1. clean W(110), MoOF4 adsorbed on a full inhibitor layer of acetic acid (bound by AcOH → C2H3O2* + ½ H2; 7.4 per nm²), 1.48 nm² cell: transition-state theory on optB88-vdW//r²SCAN+rVV10 (remark: not checked against measurements; each molecule is taken to wait as the bound ion; the adsorbed precursor is ionized, so this holds only at about one per cell; with estimated vibrations) Arrhenius activation energy of molecular desorption (400 °C) 1.28 eV, log10 of the rate constant of molecular desorption in s⁻¹ (250 °C) 3.6, log10 of the rate constant of molecular desorption in s⁻¹ (400 °C) 6.3, log10 of the rate constant of molecular desorption in s⁻¹ (550 °C) 8.1
2. Ag + Os system (two neutral atoms in free space), lowest electronic state found, relative to the separate atoms: scalar-relativistic PBE0 (remark: not checked against measurements) interaction energy (0.4 Å apart) 7969.2 eV, interaction energy (0.45 Å apart) 5510.4 eV, interaction energy (0.5 Å apart) 3914.1 eV, interaction energy (0.6 Å apart) 2129.1 eV, interaction energy (0.7 Å apart) 1219.3 eV, interaction energy (0.8 Å apart) 709.9 eV
3. F/Si(100)-(2×1) (atomic adsorption, each dimer precovered with one OH and one H, all OH on one side of the row), coverage 0.85 per nm²: r²SCAN+rVV10 (remark: not checked against measurements; a bond of the surface opens) adsorption energy (negative if bound) -4.02 eV, adsorption energy (against half a free F2 molecule) -3.16 eV
4. gas-phase dissociative electron attachment e⁻ + ZrCp(NMe2) → ZrCp + NMe2⁻: r²SCAN-D4//ωB97X-D3(BJ) (remark: not checked against measurements; a ground state's spin is unsure) thermochemical threshold energy at 0 K 3.20 eV
5. gas-phase dissociative electron attachment e⁻ + Zr(SiMe3)Cl3 → ZrCl3⁻ + SiMe3: r²SCAN-D4//ωB97X-D3(BJ) (remark: not checked against measurements; a ground state's spin is unsure) thermochemical threshold energy at 0 K 0.98 eV
6. Ru(0001)-(2×2) with 0.25 ML of O in hcp sites, surface Ru atom (bonded to 9 Ru, and to C of the adsorbate; 1.1 Å below the adsorbate-free surface's top heavy atom) beside intact adsorbed CO, coverage 0.99 per nm²: PBEsol ΔSCF on r²SCAN+rVV10 geometries core-level Ru 3d5/2 binding energy (from the Fermi level, calibrated to one measured line) 279.78 eV, core-level Ru 3d5/2 binding-energy shift (relative to the substrate's own line) -0.21 eV
7. gas-phase reaction Ga(OEt)3 → Ga(OH)(OEt)2 + C2H4: PBE0-D3(BJ) (remark: not checked against measurements) reaction enthalpy at 298 K 64.8 kJ/mol, reaction entropy at 298 K and 1 bar 171 J/(mol K)
8. a-TiO2 (4.1 OH/nm²), reaction Hf(MeCp)2Me2 → Hf(MeCp)2Me* + Me* (Hf(MeCp)2Me2 = dimethylbis(methylcyclopentadienyl)hafnium), 1.46 nm² cell: r²SCAN+rVV10 (remark: not checked against measurements; one patch of a glass that a learned potential made; the path runs on past a lower product) reaction energy (from the separated reactants to the adsorbed products) -1.10 eV
9. fluorite CaF2, La_Ca: DFT (r2SCAN) (remark: this charge state isn't settled) Bader charge of the La atom (defect charge 0) 1.84 e, Bader charge of the La atom (defect charge -1) 1.27 e, Bader charge of the La atom (defect charge -2) 0.82 e
10. Al in place of one Si atom 5.4 Å below the Si-terminated C49-TiSi2(021) surface, axes a < c < b: rev-vdW-DF2 (remark: the real surface would probably be partly covered by its own adatoms) height of Al above the clean surface's top atoms -5.52 Å, displacement of Al from the lattice site 0.23 Å, distance from Al to the nearest Si 2.46 Å, distance from Al to the nearest Ti 2.61 Å, Bader charge of Al 0.64 e, largest displacement of a host atom 0.12 Å
11. gas-phase electron-impact dissociative ionization e + NbO(OH)2 → Nb(OH)2⁺ + O + 2e: CCSD(T)//ωB97X-D3(BJ) (remark: not checked against measurements; some of this molecule's thresholds have a large triples correction) thermochemical threshold energy at 0 K 14.54 eV
12. gaseous OH, name: hydroxyl radical: ωB97X-D3(BJ) Hirshfeld charge on the O atom -0.18 e, Hirshfeld charge on the H atom 0.18 e, Hirshfeld spin population on the O atom 0.96, Hirshfeld spin population on the H atom 0.04
13. Si-N bond breaking by acid hydrolysis (H3O⁺ in water, Si3N4 cluster model Si(NH2)F2-NH2), 3 further explicit waters, etchant at 1 mol/L, associative path: LC-ωPBE-D3(BJ)/SMD//B3LYP-D4 (remark: this method missed its lab check) Gibbs energy of the reactant complex relative to the separated reactants (25 °C) 32.7 kJ/mol, Gibbs energy of the first intermediate relative to the separated reactants (adduct, 25 °C) -14.8 kJ/mol, Gibbs energy of the second transition state relative to the separated reactants (H transfer, 25 °C) -18.2 kJ/mol, Gibbs energy of the second intermediate relative to the separated reactants (adduct, 25 °C) -25.5 kJ/mol, Gibbs energy of the third intermediate relative to the separated reactants (adduct, 25 °C) -26.6 kJ/mol, Gibbs energy of the fourth intermediate relative to the separated reactants (adduct, 25 °C) -69.1 kJ/mol
14. amorphous gallium zinc oxide with an atomic Ga:Zn ratio of 1:2, O atom (bonded to 2 Ga and 2 Zn at 1.87 to 2.18 Å), defect-free, quenched sample 2: DFT (r2SCAN) (remark: such values missed their lab check; a learned potential made the glass) quadrupole coupling C_Q of ¹⁷O 3.37 MHz, field-gradient asymmetry η 0.80
15. amorphous Ta2O5 with 4.7 OH per nm², trichloro(cyclopentadienyl)hafnium adsorbed, 1.27 nm² cell: optB88-vdW//r²SCAN+rVV10 (remark: not checked against measurements; includes a surface proton's move; one patch of a glass that a learned potential made; the slab has a lower form) molecular adsorption energy (negative if bound) -2.02 eV
16. gaseous NiO, name: nickel monoxide: ωB97M-V without VV10//ωB97X-D3(BJ) dipole moment 5.15 D
17. silicon replacing one host atom in the outermost plane of the rhodium (111) surface: rev-vdW-DF2 height of Si above the clean surface's top atoms -0.13 Å, displacement of Si from the lattice site 0.13 Å, distance from Si to the nearest Rh 2.55 Å, Bader charge of Si 0.55 e, largest displacement of a host atom 0.03 Å
18. bare TiN(100) surface, MoOF4 adsorbed on a full inhibitor layer of butanethiol (bound by BuSH → C4H9S* + ½ H2; 5.6 per nm²), 1.78 nm² cell, gas at 10 Pa: transition-state theory on optB88-vdW//r²SCAN+rVV10 (remark: not checked against measurements; its electronic state is in doubt; the adsorbed precursor is ionized, so this holds only at about one per cell; the reference layer relaxed to a lower form; with estimated vibrations) log10 of the equilibrium fractional coverage by the intact molecule, ignoring reactions (400 °C) -7.3
19. reaction Ta(NH2)(g) + e⁻ → Ta(g) + NH2⁺(g) + 2e⁻: r²SCAN-D4//ωB97X-D3(BJ) (remark: not checked against measurements; an atom's spin-orbit lowering may be too small) thermochemical threshold energy at 0 K 15.20 eV
20. amorphous In-Ga-Zn oxide (In:Ga:Zn = 2:3:1), O atom (neighbours Ga at 1.90 Å (which has 4 O), Ga at 1.93 Å (5 O), Ga at 1.94 Å (5 O), Ga at 2.31 Å (4 O); 2.61 Å from the defect) at interstitial H (charge -1; as H on metal; nearest metals Ga at 1.6 Å, Zn at 1.7 Å, Ga at 2.5 Å, Ga at 3.0 Å and In at 3.0 Å): DFT (r2SCAN) (remark: not checked against measurements; a learned potential made the glass; usually not the lowest form at this charge; includes a lasting rearrangement of the glass; without the cell's charged background, about 0.2 eV higher per unit of positive charge; with the core hole its sign may differ) initial-state O 1s binding-energy shift (relative to its element's mean in the defect-free film) 0.05 eV, initial-state O 1s binding-energy shift (relative to the same atom without the defect) 0.78 eV
21. gas-phase reaction GaH3(py) → GaH3 + pyridine, py: pyridine: a collision-limit estimate on ωB97M(2)//PBE0-D3(BJ) (remark: not checked against measurements) log10 of an upper bound on the high-pressure rate constant in s⁻¹ (200 °C) 6.1, log10 of an upper bound on the high-pressure rate constant in s⁻¹ (300 °C) 8.0, log10 of an upper bound on the high-pressure rate constant in s⁻¹ (400 °C) 9.2
22. reaction 4/9 RhAl(s) + AlH(CH3)2(g) → 2/9 Rh2Al5(s) + 1/12 Al4C3(s) + 7/4 CH4(g): rev-vdW-DF2 (remark: this method missed its lab check, putting depositions too far uphill) electronic reaction energy -1.83 eV, reaction free energy with each gas at 1 bar (200 °C) -1.83 eV, reaction free energy with each gas at 1 bar (300 °C) -1.86 eV, reaction free energy with each gas at 1 bar (400 °C) -1.87 eV
23. the gas-phase reaction NiI2 + NH3 → NiI(NH2) + HI: CCSD(T)//PBE0-D3(BJ) (remark: not checked against measurements; the saddle lies below the separated products; the program warned about an electronic state; the barrier from the reactants' complex may be much higher) activation enthalpy at 298 K (one step, from separated reactants) 62.5 kJ/mol
24. surface reaction CH3C(O)CHCCHC_ads → CH2C(O)CHCCHC_ads + H_ads on single-crystal Ir(111): harmonic transition-state theory on r²SCAN+rVV10//rev-vdW-DF2 (remark: the same calculation in rev-vdW-DF2 missed its lab check on barriers) log10 of the forward rate constant in s⁻¹ (200 °C) 6.4, log10 of the forward rate constant in s⁻¹ (300 °C) 7.4, log10 of the forward rate constant in s⁻¹ (400 °C) 8.2, log10 of the backward rate constant in s⁻¹ (300 °C, per site at unit coverages) 4.7
25. CH3NC(CH3)NCH2(a) → CH3NC(CH3)NCH(a) + H(a) on the Al-terminated (100) face of RuAl: optB88-vdW//rev-vdW-DF2 (remark: the same calculation in rev-vdW-DF2 missed its lab check) activation barrier from the adsorbed reactant 1.47 eV, energy of the transition state relative to the gas-phase reactant -2.08 eV
26. bare (100)-oriented TiN relative to amorphous Si3N4 with surface group densities of 4.3 nm⁻² for NH2 and 4.3 nm⁻² for NH, initial uptake of SiH2I2 after the inhibitor aniline (100 Pa; a layer with a one-molecule gap in each cell wherever it stays), precursor at 10 Pa: transition-state theory on rev-vdW-DF2//r²SCAN+rVV10 (no better than guessing on published processes) (remark: this method missed its lab check on sticking probabilities; first steps on ideal surfaces, not a film's selectivity; one patch of a glass that a learned potential made; the limits are for a further step that takes 1 s or no time; the slab has a lower form; this approach missed its lab check on selectivity; uptake on TiN(100) may be too high) lower limit of log10 of the uptake rate on TiN(100) over that on Si3N4 (250 °C) -9.3, lower limit of log10 of the uptake rate on TiN(100) over that on Si3N4 (400 °C) -9.7, lower limit of log10 of the uptake rate on TiN(100) over that on Si3N4 (550 °C) -9.9, upper limit of log10 of the uptake rate on TiN(100) over that on Si3N4 (250 °C) 0.5, upper limit of log10 of the uptake rate on TiN(100) over that on Si3N4 (400 °C) 0.9, upper limit of log10 of the uptake rate on TiN(100) over that on Si3N4 (550 °C) 1.2
27. tetragonal (P42/nmc) Hf0.5Zr0.5O2 with Sr on 3.12% of the cation sites and compensating vacancies on 1.56% of the O sites, clamped to the polar phase's (001) plane at 0% biaxial strain, in its own lowest orientation, one quasi-random Zr16Hf15SrO63 cell: r²SCAN+rVV10 (remark: not checked against measurements; the tetragonal cell is distorted, and is tetragonal only on average) mean optical permittivity 4.84
28. Mg (I4/mmm), (111) top surface, current along [10-1], single crystal with fully diffuse surfaces: r²SCAN + a Boltzmann size-effect model (remark: not checked against measurements; in this method it relaxed into a higher symmetry; the lattice has imaginary phonons at 295 K in one or more functionals) square-wire resistivity at 295 K (5 nm wide) 19.0 μΩ cm, square-wire resistivity at 295 K (10 nm wide) 11.2 μΩ cm, square-wire resistivity at 295 K (20 nm wide) 7.17 μΩ cm
29. non-crystalline InGaZnO4 formed by cooling at 270 kelvin per picosecond, O atom (bonded to 3 In at 2.06 to 2.17 Å), defect-free, quenched sample 5: HSE06 on r²SCAN geometries (remark: such values missed their lab check; a learned potential made the glass) quadrupole coupling C_Q of ¹⁷O 6.46 MHz
30. Rh + Re system (two neutral atoms in free space), lowest electronic state found, spin-unrestricted: scalar-relativistic MP2 (remark: unlike r2SCAN's) net number of unpaired spins (1.8 Å apart) 2
31. anti-CdI2-type Ta2C, r2SCAN structure: LAK product ρλ of resistivity and mean free path (constant mean free path, along a) 22.6 ×10⁻¹⁶ Ω m², product ρλ of resistivity and mean free path (constant mean free path, along c) 18.7 ×10⁻¹⁶ Ω m², product ρλ of resistivity and mean free path (constant mean free path, from the conductivity's mean over directions) 21.1 ×10⁻¹⁶ Ω m²
32. polar orthorhombic HfO2 (Pca21, no. 29), Mg_i: DFT (r2SCAN) (remark: this charge state isn't settled) distance from the Mg atom to its nearest neighbour, O (charge -2) 1.93 Å